## hexagonal silicon carbide (SiC) (P6₃mc, hexagonal), Zr on Si's site at the single Shockley stacking fault (3,1) on (0001), 4H polytype, Zhdanov symbol read towards the Si-terminated face, charge state q = 0
HSE06 on r²SCAN geometries (VASP) results
remark: not checked against measurements
segregation energy (on the site nearest the fault plane, negative if bound, from the bulk's cubic site): 0.233 eV
segregation energy (on the lowest site near the fault, negative if bound, from the bulk's cubic site): -0.011 eV

## cubic indium arsenide (InAs) (F4̄3m, cubic), As on In's site at the coherent twin boundary on (111), rotational twin, charge state 0
PBEsol on r²SCAN geometries results
remark: not checked against measurements
segregation energy (on the site nearest the fault plane, negative if bound): -0.019 eV
segregation energy (on the lowest site near the fault, negative if bound): -0.051 eV

## cubic platinum (Pt) (Fm3̄m, cubic), Cd on Pt's site at the coherent twin boundary on (111)
PBEsol on r²SCAN geometries results
remark: not checked against measurements
segregation energy (on the site nearest the fault plane, negative if bound): -0.037 eV
segregation energy (on the lowest site near the fault, negative if bound): -0.063 eV

## Ta (Im-3m), Sn on Ta's site at the coherent twin boundary on (112), after sliding sideways from the ideal structure
RPBE on r²SCAN geometries results
remark: not checked against measurements
segregation energy (on the site nearest the fault plane, negative if bound): -0.067 eV

## cubic aluminum arsenide (AlAs) (F4̄3m, cubic), Ca on Al's site at the intrinsic stacking fault on (111), in the q = -1 charge state
HSE06 on r²SCAN geometries results
remark: not checked against measurements
segregation energy (on the site nearest the fault plane, negative if bound, from the side of the polar fault on which the guest's energy is lower): -0.122 eV

## cubic molybdenum (Mo) (Im3̄m, cubic), Se on Mo's site at the top of the slip by 1/2[1-11] on (110)
r²SCAN results
remark: not checked against measurements; the reference site may not be converged
segregation energy (on the site nearest the fault plane, negative if bound): -1.155 eV
change in the fault energy per 1% of sites (estimated for a dilute random solution): -56.2 mJ/m²

## Al_Zr in ZrSi₂(021) (Si-terminated, site depth 1.1 Å), axes c < a < b
BEEF-vdW on rescaled rev-vdW-DF2 geometries results
remark: the same calculation in rev-vdW-DF2 missed its lab check on pure metals; reference state: metastable, as a structure with a displaced host atom lies lower
segregation energy (from the like site 4.6 Å deep, negative if this site is favored): -1.14 eV

## Ta substituting for one Co atom at a depth of 0.2 Å in Al/Co-terminated CoAl(110)
BEEF-vdW on rescaled rev-vdW-DF2 geometries results
remark: the same calculation in rev-vdW-DF2 missed its lab check on pure metals; reference state: run without spin, though it may be magnetic
segregation energy (from the like site 4.1 Å deep, negative if this site is favored): -1.17 eV